Simulation summary

HfO2(-111) in its monoclinic phase, terminated by 2.3 terminal and 2.3 bridging OH per square nanometre, with OH then replaced by F at a density of 3.1 per square nanometre, recoil ejection of HfF from the surface, outward kick normal to the surface on all of HfF including shared ligands, 6 Hf-O and 1 F-Hf bonds to the surface, Hf 2.01 Å below the highest atom, A = 1.31 nm², T = 0 K by r²SCAN molecular dynamics (remark: not checked against measurements; may be off, as the trajectory didn't conserve energy well; it passes close to another atom; a weaker kick sends it skimming sideways, and might free it in the end; the threshold for a recoil of one of its atoms alone could be quite different) => ejection threshold energy, Hf leaving as HfFO(OH) 19.6 eV